{"formula": "methylated amorphous SiO2 with 2.8 Si-CH3/nm² and 1.4 OH/nm² (model of SiOCH)", "case": "MoO2Cl2 adsorbed on a full inhibitor layer of trimethoxy(propyl)silane (bound by Si(nPr)(OMe)3 + H* → SiC5H13O2* + CH4O; 0.7 per nm²), surface cell area 1.45 nm²", "xc": "optB88-vdW//r2SCAN+rVV10", "remark": "not checked against measurements; one patch of a glass that a learned potential made; the slab may have a lower form", "adsorption energy of the intact molecule, negative when bound [eV]": -0.56}
{"formula": "monoclinic HfO2", "case": "nitrogen interstitial defect (N_i), total magnetic moment 0 μB for q = -1 and 1 μB for q = -2", "xc": "hybrid DFT (HSE06)", "remark": "one charge is never the lowest (negative U)", "ΔQ in the one-dimensional configuration coordinate diagram (-1/-2) [amu^½ Å]": 6.18, "maximum atomic displacement between charge states -1 and -2 [Å]": 0.75}
{"formula": "a-InGaZnO4 (cooling rate 270 K/ps)", "case": "O atom (bonded to 4 In; 3.72 Å from the defect) at interstitial H (charge +1; as a hydroxyl; nearest metals Zn at 2.4 Å, Zn at 2.5 Å, Ga at 2.6 Å, In at 2.8 Å and Zn at 2.8 Å)", "xc": "HSE06 on r2SCAN geometries", "remark": "such values missed their lab check; a learned potential made the glass; includes a lasting rearrangement of the glass", "C_Q(¹⁷O) [MHz]": 2.25}
{"formula": "two-atom system of uncharged Se and Ag in free space", "case": "head-on approach along the lowest potential curve found, at the stated c.m. energy", "xc": "scalar-relativistic r2SCAN", "remark": "not checked against measurements", "minimum interatomic separation R_min in a collision at 1 eV [Å]": 1.847, "minimum interatomic separation R_min in a collision at 3 eV [Å]": 1.758, "minimum interatomic separation R_min in a collision at 10 eV [Å]": 1.586, "minimum interatomic separation R_min in a collision at 30 eV [Å]": 1.374, "minimum interatomic separation R_min in a collision at 100 eV [Å]": 1.120, "minimum interatomic separation R_min in a collision at 300 eV [Å]": 0.894}
{"formula": "aqueous cleavage of the Ti-N bond of Ti(OOH)(OH)2-NHTi(OH)3 (a cluster model of titanium nitride in peroxide) by OH⁻", "case": "3 extra explicit H2O, [etchant] = 1 M, hydrolysis pathway", "xc": "ωB97M-V/C-PCM//B3LYP-D4", "remark": "this method missed its lab check; includes the metal's uptake of water; the metal may hold too few waters; forms with a further bridge, which can be much lower, were left out", "reactant-complex free energy at 25 °C, referenced to the free reactants [kJ mol⁻¹]": -40.4, "Gibbs free energy of activation for Ti–N bond cleavage at 25 °C relative to the separated reactants [kJ mol⁻¹]": -39.3, "relative free energy of the product complex (PC) at 25 °C, with the sum of the isolated reactants set to zero [kJ mol⁻¹]": -145.9}
{"formula": "H-covered Si(110) with one adatom bound to each topmost Si", "case": "etch step Cl2(g) → Cl (on a further H) + Cl (on the site's own Si and its neighbour Si), with the surface's Si-Si (the named bond) and Si-H parted, which frees HCl (the first reaction of Cl2 near the Si-Si chain bond of (*Si)(*SiH)SiCl2; once the site has reacted with 1 HCl), cell area 1.25 nm²", "xc": "rev-vdW-DF2//r2SCAN+rVV10", "remark": "r2SCAN+rVV10 missed its lab check on barriers; another bond may react more easily", "activation energy Ea with respect to the adsorbed reactant state [eV]": 0.32, "E(TS) − E(separated reactants) [eV]": 0.04, "back-reaction barrier [eV]": 0.74, "overall activation energy (maximum energy increase from any state to any subsequent state) [eV]": 0.32}
{"formula": "beta-SiC", "case": "aluminum interstitial defect (Al_i), lowest-energy structure on the migration pathway", "xc": "hybrid DFT (HSE06)", "remark": "not checked against measurements", "isotropic elastic dipole in charge state +3 with the Fermi level at the VBM (positive for lattice expansion) [eV]": 15.8}
{"formula": "adsorbed layer of F atoms on Cu(111)", "case": "supercell area of 0.9 nm²", "xc": "rev-vdW-DF2", "ΔEf per adsorbate at 15.5 nm^-2 vs. F2(g), mean [eV]": -2.29, "ΔEf per adsorbate at 17.7 nm^-2 vs. F2(g), mean [eV]": -2.08}
{"formula": "a single Au adatom on bare α-Al2O3(0001)", "xc": "HSE06//r2SCAN+rVV10", "remark": "the same calculation in r2SCAN+rVV10 missed its lab check on barriers", "hopping barrier along the easiest diffusion direction [eV]": 0.251}
{"formula": "a bilayer of α-In2Se3 (fourfold side down) on α-In2Se3 (fourfold side up) in AcBbA BcCaB stacking", "case": "sites lettered from the bottom, anions in capitals", "xc": "rev-vdW-DF2 with spin-orbit coupling", "remark": "not checked against measurements; a layer's own planes slip at some shifts, so it may keep its form only by symmetry", "average electrostatic potential at the top-layer atoms relative to the bottom-layer atoms [mV]": -10.9}
{"formula": "Ir(111), with a quarter layer of O in fcc hollows (2×2)", "case": "Cl atom (bonded to 2 Ir of the surface) of reacted Cl2 (split into 2 × Cl (on Ir)), coverage 0.98 per nm²", "xc": "PBEsol ΔSCF on r2SCAN+rVV10 geometries", "remark": "other products may be lower", "Cl 2p3/2 binding energy (referenced to the Fermi level, calibrated to one measured line) [eV]": 198.12}
{"formula": "Mn on Zr's site in free-standing monolayer 1T-ZrSe2", "xc": "rev-vdW-DF2", "equilibrium charge state at midgap [e]": 0.00}
{"formula": "SiHF/Ru(0001)", "xc": "rev-vdW-DF2", "remark": "a bond is so stretched that an adsorbate may be little more than its pieces; some starts fell apart, so it may be short-lived", "shortest interfacial Si–Ru bond, adsorbate Si to surface Ru [Å]": 2.36, "shortest interfacial H–Ru bond, adsorbate H to surface Ru [Å]": 1.68, "r(F–Si) within the adsorbate [Å]": 1.60}
{"formula": "pristine Mo(110)", "case": "butyl(dimethylamino)dimethylsilane adsorbed, surface cell area 1.12 nm²", "xc": "r2SCAN+rVV10", "remark": "crowded by its periodic images", "adsorption energy of the intact molecule, negative when bound [eV]": -1.66}
{"formula": "gaseous AlF2Cl", "case": "name: chlorodifluoroaluminium", "xc": "B2GP-PLYP-D3(BJ)//ωB97X-D3(BJ)", "vertical ionisation energy (VIE) [eV]": 12.81, "adiabatic ionization potential [eV]": 12.16}
{"formula": "gas-phase dipolar dissociation e⁻ + BH2(CO) → BH2⁻ + CO⁺ + e⁻", "xc": "PBE0-D3(BJ)//ωB97X-D3(BJ)", "remark": "not checked against measurements; a ground state's spin is unsure", "0 K thermochemical limit for the reaction [eV]": 16.14}
{"formula": "an isolated pair of neutral Re atoms", "case": "lowest electronic state found, relative to the separate atoms", "xc": "scalar-relativistic r2SCAN", "remark": "not checked against measurements", "E_int at R = 0.45 Å [eV]": 7418.6, "E_int at R = 0.5 Å [eV]": 5215.6, "E_int at R = 0.6 Å [eV]": 2629.4, "E_int at R = 0.7 Å [eV]": 1423.9, "E_int at R = 0.8 Å [eV]": 805.5, "E_int at R = 0.9 Å [eV]": 467.3}
{"formula": "substrate-free Hf0.5Zr0.5O2 film with a thickness of 4 cation layers, cut parallel to the (001) plane of the polar Pca21 crystal", "case": "polar axis ∥ c, alternating Hf/Zr planes, relaxed in-plane cell, as-cut areas, clean, +/− faces from as-cut P", "xc": "PBEsol on r2SCAN+rVV10 geometries", "remark": "not checked against measurements", "bulk energy of the parent phase with respect to monoclinic P21/c bulk [meV per cation]": 55.8}
{"formula": "C", "sg": "No. 227", "case": "under uniaxial compression along [111], all other stress components relaxed", "xc": "DFT (r2SCAN)", "minimum Christoffel stiffness over all directions and polarizations (26% strain in compression) [GPa]": 200.9}
{"formula": "gas-phase ligand exchange SiH3N(CH3)2 + AlH3 → SiH4 + AlH2(N(CH3)2)", "xc": "PW6B95-D3(BJ)//ωB97X-D3(BJ)", "remark": "not checked against measurements", "activation enthalpy at 298 K relative to the separated reactants on the singlet surface [kJ mol⁻¹]": -51.7}
{"formula": "V_O with H and F added, near the amorphous Al2O3/amorphous InGaZnO4 interface", "case": "at a depth of 0.2 Å in amorphous InGaZnO4 from interface 1", "xc": "DFT (r2SCAN)", "remark": "one site in one model; a lower structure may be missing; not checked against measurements", "binding energy (positive if bound) relative to a free H atom and a free F atom (charge +2 before and after) [eV]": 8.26, "binding energy (positive if bound) relative to a free H atom and a free F atom (Fermi level at the VBM of amorphous InGaZnO4) [eV]": 8.26, "binding energy (positive if bound) relative to a free H atom and a free F atom (Fermi level at mid-gap of amorphous InGaZnO4) [eV]": 8.26, "binding energy (positive if bound) relative to a free H atom and a free F atom (Fermi level at the CBM of amorphous InGaZnO4) [eV]": 8.26}
{"formula": "3C polytype of SiC (F-43m) with antimony substituting for 3.7% of the silicon at a dopant density of 1.8×10²¹ cm⁻³", "case": "periodically repeated neutral dopants, lattice constants fixed at the undoped r2SCAN values, no SOC", "xc": "TASK on r2SCAN geometries", "remark": "not checked against measurements", "penetration of the Fermi level into the conduction band [eV]": 0.759}
{"formula": "TiO2 in its anatase form", "case": "(001)-oriented film under 0% biaxial strain, space group I41/amd, axes of the ideal anatase cell with a ≤ b, single domain, 0 K, constant strain", "xc": "r2SCAN+rVV10 with PBEsol's Born charges and ε∞", "remark": "this method missed its lab check", "ΔD/(ε0 ΔE) normal to the film between E = ±1 MV/cm": 27.8, "out-of-plane induced polarization at 1 MV/cm [μC cm⁻²]": 2.37, "stored energy density U (E = 1 MV/cm, out of plane) [J/cm³]": 1.19}
{"formula": "P42/nmc tetragonal HfO2, Er on 6.25% of cation sites, compensating O vacancies on 1.56% of O sites", "case": "+2% biaxial strain relative to the polar phase's (111) plane, lowest-energy orientation for this phase, one Hf30Er2O63 SQS cell", "xc": "DFT (r2SCAN)", "remark": "not checked against measurements; the tetragonal cell is distorted, and is tetragonal only on average", "min(apc, bpc, cpc) [Å]": 5.105, "intermediate-length cell edge in the pseudocubic setting [Å]": 5.113, "longest pseudocubic lattice constant [Å]": 5.221}